DFT results

r²SCAN+SOC run on Pt7PdGe2Si6 (Pm), neutral platinum vacancy (site 4 of 7), 32-atom simulation cell, with respect to the elemental phases (remark: doubtful: it includes the strain energy of another functional's geometry) finished: E_form = 2.03 eV
vdW-DF2 run on HfPtAl (P-62m) finished: density of electronic states g(E) within roughly 0.2 eV on either side of the Fermi level = 0.407 states/eV per atom
r2SCAN meta-GGA run on ScCo2In (P4/mmm), neutral cobalt vacancy, 32-site supercell finished: density of electronic states g(E) within roughly 0.4 eV on either side of the Fermi level = 0.516 states/eV per atom
DFT (PBEsol) run on ZrMn4In (F-43m), zirconium-site hafnium, 1 of 4 replaced finished: density of electronic states g(E) within roughly 0.4 eV on either side of the Fermi level = 1.268 states/eV per atom, spin polarization near the Fermi level = 27.36 %, total spin magnetic moment of the cell = 8.304 μ_B, maximum atom-resolved spin moment = 0.778 μ_B